Relaxed structures from a DFT study of Si on C's site next to interstitial O in SiC (P63mc)

They can include metastable forms and reference structures, such as a clean host or a free molecule. Learned potentials proposed many of the starting structures, and made any amorphous part.

A periodic cell (C79OSi81, charge -2), relaxed in DD-r2SCAN (15.1% exact exchange):
161
Lattice="-6.1389 10.6329 0 7.6736 -2.6582 -10.0476 -12.2778 -5.3164 0" pbc="T T T"
Si -6.195 -0.056 -10.025
Si 0.049 -0.044 -10.019
Si -4.816 2.521 -9.96
Si -1.325 2.525 -9.959
Si -3.064 5.563 -9.912
C -6.137 -5.311 -8.178
C -3.065 -5.316 -8.18
C -7.679 -2.663 -8.173
C -1.525 -2.653 -8.178
C 1.54 -2.653 -8.154
C 4.603 -2.651 -8.173
C -4.601 -2.648 -8.188
C -9.219 -0.008 -8.166
C -3.065 0 -8.161
C 3.069 -0.001 -8.168
C -7.687 2.647 -8.177
C -10.751 2.654 -8.173
C 1.545 2.652 -8.154
C -6.13 5.318 -8.176
C -0.005 5.312 -8.167
C -6.172 -0.015 -8.143
C 0.024 -0.011 -8.131
C -4.649 2.638 -8.09
C -1.492 2.641 -8.087
C -3.066 5.376 -8.054
Si -6.136 -3.533 -7.559
Si -3.065 -3.533 -7.564
Si -4.611 -0.873 -7.551
Si 4.601 -0.887 -7.552
Si -7.664 4.42 -7.56
Si -4.603 -6.204 -7.547
Si 0.002 -3.543 -7.537
Si -7.689 -0.898 -7.522
Si -1.53 -0.884 -7.533
Si 1.542 -0.891 -7.514
Si -9.215 1.767 -7.541
Si -6.172 1.755 -7.494
Si -3.071 1.769 -7.528
Si 0.026 1.757 -7.487
Si 3.076 1.766 -7.529
Si -4.607 4.433 -7.52
Si -1.531 4.433 -7.515
Si 1.53 4.426 -7.531
Si -3.067 7.125 -7.474
Si -0.011 7.088 -7.541
C -7.697 -6.212 -5.689
C -6.14 -3.524 -5.692
C -3.066 -3.523 -5.696
C -4.609 -0.859 -5.679
C -12.294 1.767 -5.665
C -9.205 1.765 -5.666
C -10.743 4.43 -5.669
C -7.649 4.416 -5.695
C -9.205 -3.548 -5.64
C -10.746 -0.887 -5.641
C -7.683 -0.892 -5.639
C -1.535 -0.882 -5.643
C 1.532 -0.889 -5.631
C -6.16 1.768 -5.62
C -3.069 1.777 -5.638
C 0.015 1.766 -5.611
C -4.601 4.433 -5.635
C -1.533 4.431 -5.631
C -6.139 7.089 -5.644
C -3.07 7.112 -5.604
Si -6.175 -5.307 -5.094
Si -4.603 -2.629 -5.073
Si -9.168 5.325 -5.097
Si -10.734 -2.658 -5.008
Si -7.665 -2.661 -5.02
Si -1.541 -2.657 -5.026
Si -12.28 0.005 -5.017
Si -9.209 0.003 -5.018
Si -6.145 0 -5.018
Si -3.076 0.005 -5.028
Si -0.001 -0.005 -5.01
Si 3.069 -0.007 -5.019
Si -10.746 2.638 -5.044
Si -13.804 2.672 -4.994
Si -7.689 2.664 -5.002
Si -4.612 2.657 -5.019
Si -1.533 2.659 -5.017
Si -6.138 5.311 -5.025
Si -3.067 5.324 -5.015
Si -4.608 7.977 -5.001
C -12.417 5.365 -3.299
C -9.067 5.369 -3.301
C -4.603 -2.618 -3.237
C -10.745 2.538 -3.227
C -9.238 -5.321 -3.141
C -10.739 -2.658 -3.131
C -7.677 -2.647 -3.135
C -12.285 -0.019 -3.138
C -9.197 -0.014 -3.138
C -6.142 0.003 -3.14
C -3.074 0.004 -3.145
C -0.01 0.001 -3.132
C -13.791 2.674 -3.125
C -7.696 2.676 -3.131
C -4.606 2.66 -3.138
C -1.537 2.654 -3.137
C -6.111 5.314 -3.144
C -3.058 5.317 -3.137
C -7.667 7.993 -3.139
C -4.609 7.975 -3.126
Si -10.743 6.126 -2.764
Si -10.755 -4.434 -2.512
Si -7.697 -4.427 -2.54
Si -12.281 -1.775 -2.514
Si -9.197 -1.769 -2.51
Si -6.117 -1.779 -2.526
Si -3.09 -1.78 -2.53
Si -13.802 0.906 -2.514
Si -10.739 0.865 -2.536
Si -7.676 0.91 -2.516
Si -4.609 0.887 -2.518
Si -1.544 0.886 -2.514
Si -15.33 3.536 -2.512
Si -6.159 3.54 -2.515
Si -3.071 3.545 -2.514
Si -12.159 3.622 -2.483
Si -9.324 3.624 -2.486
Si -7.647 6.209 -2.542
Si -4.591 6.197 -2.513
Si -6.142 8.864 -2.505
O -10.741 4.476 -1.968
C -10.777 -4.432 -0.626
C -12.271 -1.767 -0.628
C -9.205 -1.773 -0.623
C -6.161 -1.72 -0.624
C -13.826 0.851 -0.624
C -10.736 0.883 -0.636
C -7.66 0.876 -0.621
C -4.603 0.889 -0.625
C -1.53 0.909 -0.626
C -12.378 3.438 -0.563
C -9.107 3.448 -0.564
C -15.373 3.532 -0.62
C -6.116 3.537 -0.618
C -3.066 3.534 -0.625
C -13.899 6.192 -0.632
Si -10.743 6.232 -0.614
C -7.587 6.195 -0.63
C -4.576 6.196 -0.623
C -9.175 8.924 -0.627
C -6.147 8.859 -0.618
Si -10.743 -2.658 -0.011
Si -7.668 -2.667 -0.012
Si -13.802 -2.648 -0.009
Si -12.269 0.008 -0.019
Si -9.203 0.005 -0.014
Si -6.148 0.016 -0.002
Si -3.054 0.033 -0.009
Si -0.017 -0.001 -0.004
Si -10.739 2.665 -0.002
Si -4.597 2.655 -0.005
Si -15.397 5.306 -0.011
Si -6.093 5.309 -0.001
Si -3.064 5.299 -0.007
Si -7.679 7.965 -0.007
Si -4.616 7.966 -0.004

A periodic cell (C79OSi81), relaxed in r2SCAN:
161
Lattice="-6.1558 10.6621 0 7.6947 -2.6655 -10.0771 -12.3115 -5.3311 0" pbc="T T T"
Si -3.085 -5.335 -10.066
Si -0.004 -5.34 -10.06
Si -4.621 -2.664 -10.073
Si -1.544 -2.665 -10.072
Si 1.522 -2.665 -10.071
Si -3.077 -0.003 -10.074
Si -0.002 0.006 -10.075
Si 3.069 0.01 -10.073
Si -7.665 2.648 -10.073
Si 1.539 2.681 -10.07
Si -3.083 5.33 -10.076
Si -11.122 2.868 -8.366
C -3.067 -5.279 -8.182
C -6.295 -5.146 -8.203
C -4.628 -2.652 -8.185
C 1.481 -2.663 -8.187
C -7.74 -2.608 -8.196
C -1.547 -2.644 -8.187
C 4.476 -2.646 -8.203
C -9.235 0.021 -8.179
C -6.142 -0.002 -8.181
C -3.078 -0.004 -8.186
C -0.006 0.014 -8.188
C 3.047 0.017 -8.186
C -7.539 2.636 -8.189
C -1.538 2.639 -8.193
C -4.553 2.668 -8.192
C 1.535 2.69 -8.181
C -6.172 5.321 -8.174
C -3.092 5.33 -8.188
C -0.05 5.254 -8.193
Si -0.033 -3.559 -7.557
Si -6.219 -3.454 -7.552
Si -3.071 -3.521 -7.56
Si -4.61 -0.89 -7.556
Si -1.537 -0.878 -7.559
Si 1.517 -0.884 -7.561
Si 4.58 -0.858 -7.554
Si -6.044 1.775 -7.554
Si -3.052 1.764 -7.556
Si 0.005 1.785 -7.558
Si 3.062 1.795 -7.556
Si -4.621 4.439 -7.554
Si -1.571 4.395 -7.56
Si -3.16 7.114 -7.564
Si -4.729 -5.852 -7.497
Si -7.692 -0.891 -7.548
Si -7.712 4.415 -7.536
Si 1.531 4.462 -7.531
Si -0.301 6.96 -7.483
Si -8.82 1.599 -7.333
O -9.9 2.754 -7.325
C -7.691 -6.221 -5.664
C -9.232 -3.554 -5.662
C -3.08 -3.551 -5.667
C -6.165 -3.542 -5.655
C -4.611 -0.894 -5.664
C -1.536 -0.887 -5.665
C 1.536 -0.89 -5.667
C -6.104 1.77 -5.652
C -3.06 1.773 -5.662
C 0.007 1.78 -5.664
C -4.615 4.439 -5.66
C -1.54 4.44 -5.666
C -6.164 7.101 -5.664
C -3.081 7.107 -5.671
C -10.76 -0.882 -5.639
C -7.676 -0.914 -5.649
C -12.322 1.753 -5.634
C -7.702 4.416 -5.641
C -10.794 4.502 -5.628
C -9.071 1.655 -5.469
Si -1.546 -2.668 -5.051
Si 3.082 -0.006 -5.051
Si -10.705 2.651 -5.118
Si -4.617 7.992 -5.054
Si -6.168 -5.315 -5.01
Si -10.769 -2.664 -5.04
Si -7.692 -2.676 -5.023
Si -4.618 -2.666 -5.036
Si -12.31 -0.013 -5.013
Si -6.141 -0.008 -5.03
Si -3.077 -0.005 -5.048
Si 0.001 0.002 -5.046
Si -7.623 2.648 -4.958
Si -13.851 2.666 -5.027
Si -4.589 2.665 -5.03
Si -1.53 2.668 -5.045
Si -9.234 5.337 -5.025
Si -6.159 5.323 -5.037
Si -3.078 5.333 -5.041
Si -9.194 -0.069 -4.943
C -9.218 -5.34 -3.17
C -10.77 -2.661 -3.157
C -3.093 -0.006 -3.168
C -10.759 2.657 -3.182
C -1.538 2.679 -3.165
C -3.076 5.336 -3.153
C -7.708 7.987 -3.171
C -4.605 7.991 -3.176
C -7.697 -2.674 -3.135
C -4.62 -2.668 -3.147
C -12.311 -0.009 -3.133
C -9.229 -0.038 -3.082
C -6.158 -0.005 -3.143
C -0.002 0 -3.15
C -13.848 2.664 -3.145
C -7.662 2.671 -3.094
C -4.609 2.669 -3.144
C -12.314 5.332 -3.132
C -9.229 5.328 -3.141
C -6.151 5.332 -3.147
Si -10.736 -4.433 -2.565
Si -1.573 0.906 -2.566
Si -6.157 8.847 -2.578
Si -7.689 -4.448 -2.507
Si -12.309 -1.784 -2.514
Si -9.232 -1.798 -2.481
Si -6.158 -1.782 -2.51
Si -3.08 -1.779 -2.527
Si -13.848 0.887 -2.515
Si -10.768 0.886 -2.515
Si -7.691 0.883 -2.495
Si -4.624 0.891 -2.52
Si -12.296 3.545 -2.529
Si -9.23 3.547 -2.52
Si -15.385 3.551 -2.527
Si -6.139 3.564 -2.492
Si -3.079 3.563 -2.522
Si -10.768 6.217 -2.515
Si -7.694 6.214 -2.519
Si -4.615 6.224 -2.523
C -10.708 -4.428 -0.689
C -1.596 0.922 -0.69
C -6.155 8.829 -0.711
C -12.315 -1.782 -0.619
C -9.236 -1.787 -0.598
C -6.162 -1.778 -0.615
C -13.852 0.889 -0.621
C -10.777 0.888 -0.62
C -7.7 0.891 -0.611
C -4.638 0.898 -0.628
C -15.383 3.55 -0.63
C -12.304 3.55 -0.627
C -9.237 3.551 -0.625
C -6.154 3.57 -0.606
C -3.096 3.575 -0.635
C -13.836 6.216 -0.617
C -10.764 6.221 -0.625
C -7.697 6.218 -0.627
C -4.62 6.235 -0.625
C -9.238 8.888 -0.628
Si 0.022 -0.012 -0.358
Si -3.11 0.003 -0.016
Si -16.925 2.681 -0.008
Si -13.843 2.664 0.001
Si -1.565 2.7 -0.007
Si -12.294 5.328 -0.002
Si -9.232 5.325 -0.003
Si -3.09 5.348 -0.004
Si -7.703 7.992 -0.01

A periodic cell (C79OSi81, charge -2), relaxed in r2SCAN:
161
Lattice="-6.1558 10.6621 0 7.6947 -2.6655 -10.0771 -12.3115 -5.3311 0" pbc="T T T"
Si -6.212 -0.057 -10.054
Si 0.049 -0.045 -10.048
Si -4.829 2.528 -9.989
Si -1.329 2.532 -9.988
Si -3.072 5.578 -9.942
C -6.154 -5.326 -8.202
C -3.073 -5.33 -8.204
C -7.7 -2.67 -8.197
C -4.614 -2.655 -8.213
C -1.53 -2.66 -8.202
C 1.544 -2.66 -8.178
C 4.615 -2.658 -8.197
C -9.244 -0.008 -8.19
C -6.189 -0.015 -8.167
C -3.074 0 -8.185
C 0.024 -0.011 -8.155
C 3.077 -0.001 -8.192
C -10.781 2.662 -8.197
C -7.708 2.655 -8.201
C 1.549 2.659 -8.178
C -6.147 5.332 -8.2
C -0.005 5.327 -8.192
C -4.661 2.646 -8.114
C -1.496 2.648 -8.111
C -3.075 5.39 -8.079
Si -4.616 -6.221 -7.568
Si 0.002 -3.553 -7.559
Si -6.153 -3.542 -7.581
Si -3.074 -3.542 -7.586
Si -4.624 -0.876 -7.572
Si -1.534 -0.886 -7.555
Si 4.613 -0.89 -7.574
Si -9.24 1.772 -7.563
Si -3.079 1.774 -7.551
Si 3.085 1.771 -7.552
Si -7.685 4.432 -7.582
Si 1.534 4.439 -7.554
Si -0.012 7.107 -7.563
Si -7.71 -0.9 -7.544
Si 1.546 -0.894 -7.536
Si -6.189 1.76 -7.516
Si 0.026 1.762 -7.51
Si -4.62 4.445 -7.542
Si -1.535 4.445 -7.537
Si -3.075 7.144 -7.497
C -7.718 -6.23 -5.705
C -9.23 -3.558 -5.656
C -6.156 -3.533 -5.709
C -3.075 -3.533 -5.712
C -10.776 -0.89 -5.657
C -7.705 -0.894 -5.656
C -4.622 -0.861 -5.696
C -1.54 -0.884 -5.66
C -12.328 1.772 -5.682
C -9.23 1.77 -5.683
C -3.078 1.782 -5.655
C -10.773 4.443 -5.686
C -7.67 4.428 -5.711
C -4.613 4.445 -5.652
C -6.156 7.108 -5.661
C 1.536 -0.892 -5.647
C -6.177 1.773 -5.637
C 0.015 1.771 -5.628
C -1.537 4.443 -5.648
C -3.079 7.131 -5.621
Si -6.192 -5.321 -5.109
Si -4.616 -2.636 -5.088
Si -10.776 2.645 -5.058
Si -9.194 5.34 -5.112
Si -10.763 -2.665 -5.023
Si -7.687 -2.668 -5.035
Si -1.545 -2.664 -5.041
Si -12.314 0.005 -5.031
Si -9.234 0.003 -5.032
Si -6.161 0 -5.033
Si -3.084 0.005 -5.043
Si 0 -0.005 -5.024
Si 3.078 -0.007 -5.034
Si -13.842 2.679 -5.009
Si -7.709 2.671 -5.017
Si -4.625 2.665 -5.033
Si -1.537 2.666 -5.031
Si -6.155 5.325 -5.039
Si -3.076 5.339 -5.029
Si -4.621 7.999 -5.016
C -12.451 5.38 -3.308
C -9.092 5.384 -3.311
C -9.263 -5.336 -3.15
C -4.616 -2.624 -3.247
C -3.083 0.004 -3.155
C -10.774 2.546 -3.237
C -6.128 5.328 -3.154
C -10.769 -2.665 -3.14
C -7.698 -2.655 -3.145
C -12.319 -0.019 -3.147
C -9.223 -0.014 -3.147
C -6.159 0.003 -3.15
C -0.01 0.001 -3.142
C -13.829 2.681 -3.135
C -7.717 2.683 -3.14
C -4.618 2.667 -3.147
C -1.541 2.661 -3.146
C -3.067 5.331 -3.146
C -7.688 8.015 -3.148
C -4.622 7.997 -3.135
Si -10.772 6.146 -2.774
Si -10.785 -4.446 -2.519
Si -7.719 -4.439 -2.548
Si -12.314 -1.78 -2.521
Si -9.223 -1.774 -2.517
Si -6.135 -1.783 -2.534
Si -3.098 -1.784 -2.537
Si -13.841 0.908 -2.522
Si -10.769 0.867 -2.544
Si -7.696 0.912 -2.523
Si -4.622 0.889 -2.526
Si -1.549 0.888 -2.521
Si -15.373 3.546 -2.52
Si -6.175 3.549 -2.522
Si -12.195 3.631 -2.491
Si -9.346 3.633 -2.493
Si -3.079 3.554 -2.521
Si -7.667 6.226 -2.55
Si -4.604 6.214 -2.52
Si -6.159 8.888 -2.512
O -10.771 4.489 -1.971
C -10.806 -4.444 -0.627
C -12.305 -1.772 -0.63
C -9.23 -1.778 -0.625
C -6.179 -1.725 -0.627
C -13.863 0.853 -0.626
C -10.765 0.886 -0.638
C -7.681 0.878 -0.623
C -4.616 0.891 -0.627
C -1.534 0.912 -0.628
C -12.412 3.448 -0.564
C -15.415 3.541 -0.622
C -9.132 3.457 -0.565
C -6.133 3.547 -0.62
C -3.074 3.543 -0.627
C -13.937 6.209 -0.634
Si -10.773 6.248 -0.616
C -7.608 6.212 -0.633
C -4.589 6.213 -0.625
C -9.2 8.948 -0.629
C -6.164 8.884 -0.62
Si -13.84 -2.655 -0.008
Si -10.772 -2.666 -0.011
Si -7.689 -2.674 -0.012
Si -12.303 0.008 -0.019
Si -9.228 0.005 -0.014
Si -6.165 0.015 -0.002
Si -3.062 0.032 -0.008
Si -0.017 -0.001 -0.004
Si -10.769 2.672 -0.001
Si -4.61 2.662 -0.005
Si -15.439 5.321 -0.011
Si -6.11 5.323 -0.001
Si -3.073 5.313 -0.007
Si -7.7 7.987 -0.007
Si -4.629 7.988 -0.003
